Computed values

near-interface carbon interstitial in SiO2/4H-SiC(11-20), 6.4 Å into the 4H-SiC from interface 1, bonded to 1 C + 2 Si at charge +2, bonded to 1 C + 3 Si at charge -2
functional: HSE
remark: one site in one model; this method missed its lab check
vertical (+2 → +1) level relative to the valence band maximum of 4H-SiC: 1.45 eV
reorganization energy in the final charge state, q = +2 → +1: 0.56 eV
vertical (+1 → +2) level relative to the valence band maximum of 4H-SiC: 0.34 eV
reorganization energy in the final charge state, q = +1 → +2: 0.55 eV
ΔQ (+2/+1): 1.7 amu^½ Å